Calculated properties

Crystal & Symmetry & System & Theory & Result \\
\hline
ordered Hf$_{1.5}$Zr$_{0.5}$N & P-3m1, no. 164 & neutral N interstitial, supercell size: 36 atoms & HSE06 & density of states within about 0.4 eV of the Fermi energy 0.397 states/eV per atom \\
IrSn$_{2}$ & Fm-3m, no. 225 & As substituting for Sn, 1 of 16 replaced & WC & density of states within about 0.4 eV of the Fermi energy 0.429 states/eV per atom \\
Sn2Si6C2Ge5P & P1 & close pair & AM05 & density of states within about 0.4 eV of the Fermi energy 0.160 states/eV per atom \\
NiFe & - & thin film exposing the (110) face, roughly 10 Å in thickness, corresponding to a {110} face of the cubic parent & GGA-PBEsol & magnetization M 1.7 μB/atom \\
Zr$_{3}$SnO$_{8}$ & P-43m, no. 215 & - & GGA-PBEsol & formation energy per atom -3.1 eV per atom \\
Ca$_{2}$RuZn$_{6}$ & P-3m1, no. 164 & - & r²SCAN & density of states within about 0.2 eV of the Fermi energy 0.393 states/eV per atom \\
Pt$_{5}$Cu$_{4}$ & I4/mmm, no. 139 & (100)-oriented surface, film thickness 12.1 Å & HSE06 & work function Φ 5.0 eV \\
CdO & Pm-3n, no. 223 & neutral Cd monovacancy, supercell size: 24 atoms & GGA-PBEsol & net spin magnetisation per cell 2 μB; largest atomic spin magnetic moment 0.246 μB \\